| Crystal | Case | Functional | Remark | Result |
|---|---|---|---|---|
| transition state of the gas-phase reaction Hf(CH3O)(MeCp)2(CH3) + SiH3OH → Hf(OSiH3)(CH3O)(MeCp)2 + CH4 | singlet path; second reactant: a molecular model of a lone silanol, in its smallest model; surface modeled: silica | ωB97X-D3(BJ) | - | d(Hf–C) of the breaking bond 2.53 Å; Mayer bond order of the breaking Hf–C bond 0.72; d(H–O) of the breaking bond 1.11 Å; Mayer bond order of the breaking H–O bond 0.50; interatomic distance R(Hf-O) of the incipient bond 2.16 Å; Mayer bond order of the forming Hf-O bond 0.63 |
| the gas-phase reaction Hf(CH3)2Cp2 + cyclo[OSiH2OSiH2] → Hf(OSiH2OSiH2CH3)(CH3)Cp2 | second reactant: a molecular model of a siloxane ring of two Si; surface modeled: silica | ωB97X-D3(BJ) | - | Hf–C distance in the product (broken bond) 4.89 Å; product Mayer bond order for the broken hafnium–carbon bond 0.00; Hf-O distance in the product (new bond) 1.99 Å; MBO of the newly formed Hf–O bond in the product 0.90; Si-C distance in the product (new bond) 1.86 Å; MBO of the newly formed Si–C bond in the product 1.12 |
| the transition state of the gas-phase reaction HfCpCl3 + Si(NH2)4 → Hf(NHSi(NH2)3)Cl3 + CpH | singlet path; second reactant: a molecular model of an amino group; surface modeled: silicon nitride | ωB97X-D3(BJ) | another of the model's groups binds in the highest saddle, which may lie too low | d(Hf–C) of the breaking bond 2.63 Å; Mayer bond order of the breaking Hf–C bond 0.61; d(H–N) of the breaking bond 1.44 Å; Mayer bond order of the breaking H–N bond 0.30; interatomic distance R(Hf-N) of the incipient bond 2.17 Å; Mayer bond order of the forming Hf-N bond 0.74 |
| gas-phase reaction Hf(CH3)2Cp2 + SiH(OSiH3)3 → HfH(CH3)Cp2 + Si(CH3)(OSiH3)3 | second reactant: a molecular model of a hydride; surface modeled: silica | ωB97X-D3(BJ) | - | length of the reacting Hf–C bond in the first reactant 2.25 Å; BO_Mayer(Hf–C) of the reacting bond in reactant 1 1.07; q_Hirshfeld(Hf) in the first reactant 0.53 e; bond distance d(Si–H) (reactant 2, reacting bond) 1.47 Å; second-reactant Mayer bond order for the Si–H bond that undergoes reaction 0.97; Hirshfeld stockholder charge on the Si atom where the second reactant reacts 0.56 e |
| gas-phase reaction Hf(CH3)2Cp2 + cyclo[NHSiH2NHSiH2] → Hf(cyclo[NSiH2NHSiH2])(CH3)2Cp + CpH | second reactant: a molecular model of a silazane ring of two Si; surface modeled: silicon nitride | ωB97X-D3(BJ) | - | length of the reacting Hf–C bond in the first reactant 2.50 Å; BO_Mayer(Hf–C) of the reacting bond in reactant 1 1.67; q_Hirshfeld(Hf) in the first reactant 0.53 e |
| product complex of the gas-phase reaction Hf(MeCp)2(CH3)2 + HOSiH2OSiH2OH → Hf(OSiH2OSiH2OH)(MeCp)(CH3)2 + MeCpH | singlet; second reactant: a molecular model of a pair of neighbouring silanols; surface modeled: silica; MeCpH: 1-methylcyclopentadiene | ωB97X-D3(BJ) | - | hafnium–carbon distance for the bond that the reaction cleaves 4.07 Å; Hf-C Mayer bond order (bond broken by the reaction) 0.03; hydrogen–oxygen distance for the bond that the reaction cleaves 3.00 Å; H-O Mayer bond order (bond broken by the reaction) 0.00; Hf–O distance (bond formed in the reaction) 2.01 Å; Mayer bond order of the Hf–O bond formed in the reaction 0.85 |
| reactant complex of the gas-phase reaction Hf(CH3)2Cp2 + Si(OH)(CH3)(OSiH3)2 → Hf(OSi(CH3)(OSiH3)2)(CH3)Cp2 + CH4 | singlet; second reactant: a molecular model of a silanol beside a methyl; surface modeled: a low-k organosilicate | ωB97X-D3(BJ) | - | hafnium–carbon distance for the bond that the reaction cleaves 2.27 Å; Hf-C Mayer bond order (bond broken by the reaction) 0.99; hydrogen–oxygen distance for the bond that the reaction cleaves 0.97 Å; H-O Mayer bond order (bond broken by the reaction) 0.86; Hf–O distance (bond formed in the reaction) 4.02 Å; Mayer bond order of the Hf–O bond formed in the reaction 0.00 |
| the gas-phase reaction Hf(CH3)2Cp2 + SiH(OSiH3)3 → HfH(CH3)2Cp + Si(OSiH3)3(cyclo[CHCHCHCHCH]) | second reactant: a molecular model of a hydride; surface modeled: silica | ωB97X-D3(BJ) | - | length of the reacting Hf–C bond in the first reactant 2.50 Å; BO_Mayer(Hf–C) of the reacting bond in reactant 1 1.67; q_Hirshfeld(Hf) in the first reactant 0.53 e; bond distance d(Si–H) (reactant 2, reacting bond) 1.47 Å; second-reactant Mayer bond order for the Si–H bond that undergoes reaction 0.97; Hirshfeld stockholder charge on the Si atom where the second reactant reacts 0.56 e |
| the reactant complex of the gas-phase reaction Hf(CH3O)(MeCp)2(CH3) + Si(OH)(NH2)3 → Hf(OSi(NH2)3)(CH3O)(MeCp)(CH3) + MeCpH | singlet; second reactant: a molecular model of a silanol on nitride; surface modeled: silicon nitride; MeCpH: 1-methylcyclopentadiene | ωB97X-D3(BJ) | - | hafnium–carbon distance for the bond that the reaction cleaves 2.49 Å; Hf-C Mayer bond order (bond broken by the reaction) 1.68; hydrogen–oxygen distance for the bond that the reaction cleaves 0.98 Å; H-O Mayer bond order (bond broken by the reaction) 0.85; Hf–O distance (bond formed in the reaction) 3.95 Å; Mayer bond order of the Hf–O bond formed in the reaction 0.05 |
| the gas-phase reaction Hf(CH3O)3Cp + cyclo[CH2SiH2CH2SiH2] → Hf(CH2SiH2CH2SiH2(cyclo[CHCHCHCHCH]))(CH3O)3 | second reactant: a molecular model of a carbosilane ring of two Si; surface modeled: a low-k organosilicate | ωB97X-D3(BJ) | - | Hf–C distance in the product (broken bond) 3.68 Å; product Mayer bond order for the broken hafnium–carbon bond 0.08; Hf-C distance in the product (new bond) 2.24 Å; MBO of the newly formed Hf–C bond in the product 0.90; Si-C distance in the product (new bond) 1.91 Å; MBO of the newly formed Si–C bond in the product 0.92 |
| the gas-phase reaction Hf(CH3O)3Cp + cyclo[NHSiH2NHSiH2] → Hf(NHSiH2NHSiH2(cyclo[CHCHCHCHCH]))(CH3O)3 | second reactant: a molecular model of a silazane ring of two Si; surface modeled: silicon nitride | ωB97X-D3(BJ) | the new group bends back onto the metal, which a surface may not allow | Hf–C distance in the product (broken bond) 5.22 Å; product Mayer bond order for the broken hafnium–carbon bond 0.00; Hf-N distance in the product (new bond) 2.11 Å; MBO of the newly formed Hf–N bond in the product 0.87; Si-C distance in the product (new bond) 1.91 Å; MBO of the newly formed Si–C bond in the product 0.90 |
| gas-phase reaction Hf(CH3O)3Cp + Si(OH)2(OSiH3)2 → Hf(OSi(OH)(OSiH3)2)(CH3O)3 + CpH | second reactant: a molecular model of a geminal silanol; surface modeled: silica | ωB97X-D3(BJ) | - | length of the reacting Hf–C bond in the first reactant 2.51 Å; BO_Mayer(Hf–C) of the reacting bond in reactant 1 1.56; q_Hirshfeld(Hf) in the first reactant 0.73 e; bond distance d(H–O) (reactant 2, reacting bond) 0.96 Å; second-reactant Mayer bond order for the H–O bond that undergoes reaction 0.93 |
| the transition state of the gas-phase reaction HfCp2Cl2 + SiH3NHSiH3 → Hf(N(SiH3)2)CpCl2 + CpH | singlet path; second reactant: a molecular model of an imide bridge; surface modeled: silicon nitride | ωB97X-D3(BJ) | - | d(Hf–C) of the breaking bond 2.65 Å; Mayer bond order of the breaking Hf–C bond 0.64; d(H–N) of the breaking bond 1.43 Å; Mayer bond order of the breaking H–N bond 0.25; interatomic distance R(Hf-N) of the incipient bond 2.18 Å; Mayer bond order of the forming Hf-N bond 0.67 |
| gaseous HfMeF2⁻ | singlet, anion of: difluoro(methyl)hafnium | ωB97X-D3(BJ) | - | Hf–C distance 2.253 Å; Hf–F distance (center to ligand) 1.950 Å; smallest C–Hf–F bond angle 115 °; largest angle subtended at Hf by C and F 120 °; bond angle ∠(F–Hf–F) 125 ° |
| gas-phase reaction Hf(CH3O)3Cp + Si(OH)(CH3)(OSiH3)2 → Hf(OSi(CH3)(OSiH3)2)(CH3O)3 + CpH | second reactant: a molecular model of a silanol beside a methyl; surface modeled: a low-k organosilicate | ωB97X-D3(BJ) | - | length of the reacting Hf–C bond in the first reactant 2.51 Å; BO_Mayer(Hf–C) of the reacting bond in reactant 1 1.56; q_Hirshfeld(Hf) in the first reactant 0.73 e; bond distance d(H–O) (reactant 2, reacting bond) 0.96 Å; second-reactant Mayer bond order for the H–O bond that undergoes reaction 0.93 |
| gas-phase ligand-exchange reaction HfF4 + Zn(C2H5)2 → Hf(C2H5)F3 + Zn(C2H5)F | - | ωB97X-D3(BJ) | - | newly formed Hf–C bond distance in product 1 2.20 Å; MBO(Hf–C) for the new bond in the first product 1.00; q_Hf (Hirshfeld, product 1) 0.95 e; d(Zn–F) of the new bond in the second product 1.76 Å; BO_Mayer(Zn–F) of the new bond in product 2 0.79; partial atomic charge of zinc in the second product (Hirshfeld method) 0.56 e |